First-principles data

## undercoordinated Si atom with one dangling bond and one bond each to Ge, O and Si in the vicinity of the interface of SiO2 with strained Si0.5Ge0.5(001) lattice-matched to Si, 0.7 Å into the Si0.5Ge0.5 from interface 2, total charge 0, reaction: Si• + H2O → Si-OH + H
HSE06 results
remark: one path at one site in one model; the bonds that change differ from those named; the released atom ends up bonded, not free; only one step of a longer route, starting from an intermediate; not checked against measurements
energy of the transition state relative to the neutral dangling bond alone and H2O in the gas: 0.88 eV